First-principles data

Within r2SCAN meta-GGA, the (001) surface plane of FeAlGe (space group P4/nmm) (5.5 Å thick film) is found to have a DOS near E$_{F}$ (about ±0.2 eV) of 0.731 states/eV per atom.

Within HSE06 hybrid DFT, a neutral Ga-on-Al antisite in Sr5Ga2Al3Sn (space group P-6m2) (33-atom cell) is found to have a DOS near E$_{F}$ (about ±0.4 eV) of 0.289 states/eV per atom.

Within DFT (PBEsol), CdSn4Te5 (space group I4/mmm) is found to have a volume of 30 Å3/atom.

Within r2SCAN meta-GGA, a Ge substitutional on Al (Ge$_{\mathrm{Al}}$) in Au$_{2}$Zn$_{2}$Al (space group P2/c) (on 1 of 6 sublattice sites) is found to have a lattice parameter along the a axis of 4.409 Å, a unit-cell parameter b of 9.027 Å, a lattice parameter c of 6.330 Å, a mean dopant-site bond length (CN = 12) of 2.950 Å and a per-atom volume change ΔV/V$_{0}$ of 0.749 %.

The (11-20) surface of Li2NbF6 (space group P-31m) (9.9 Å film) was studied in DFT (PBEsol), where its DOS near E$_{F}$ (about ±0.2 eV) equals 1.330 states/eV per atom.

Within HSE06 hybrid DFT, the (110) surface of Nb5Mo4Al (space group P4/mmm) (9.1 Å film) is found to have a work function of 4.7 eV.

Within PBEsol+DMFT, the neutral Sb vacancy (V$_{\mathrm{Sb}}$) in Fe$_{5}$Sb$_{4}$ (space group I4/m) (supercell of 27 atoms) is found to have a largest paramagnetic-state d-shell local moment at long times of 2.010 μ_B and a maximum short-time (τ = 0) d-shell moment of 2.443 μ_B.

Neutral Co on the Y site (Co$_{\mathrm{Y}}$) in Y$_{2}$CoNiO$_{6}$ (space group R$\bar{3}$) (supercell of 40 atoms) was studied in DFT (PBEsol) (remark: doubtful: the moment doesn't fit the electron count, so bands are partly filled on this k-mesh), where its DOS near E$_{F}$ (about ±0.4 eV) equals 0.511 states/eV per atom, its spin polarization near the Fermi level equals -11.27 %, its total magnetization of the cell equals 7.598 μ_B and its highest spin moment of any atom equals 0.875 μ_B.

Within GW (G₀W₀@r²SCAN), the (001) surface plane of ullmannite-type IrSbSe (9.3 Å thick film) is found to have a calculated minimum direct band gap of 1.051 eV.

A P substitutional on C (P$_{\mathrm{C}}$) (site 1 of 2) in Nb$_{4}$AlC$_{3}$ MAX phase (with 4.17% phosphorus) was studied in DFT (PBEsol), where its DOS near E$_{F}$ (about ±0.4 eV) equals 0.331 states/eV per atom.

DyNiSi2 (space group Cmcm) was studied in mBEEF (remark: not the ground state), where its net magnetic moment μ equals 1.2 μB/atom.

The (001) surface plane of Hf$_{2}$TaGe$_{6}$ (space group C222) (6.9 Å thick film) was studied in HSE03 (remark: doubtful: it includes the strain energy of another functional's geometry), where its surface energy σ equals 1.7 J/m2.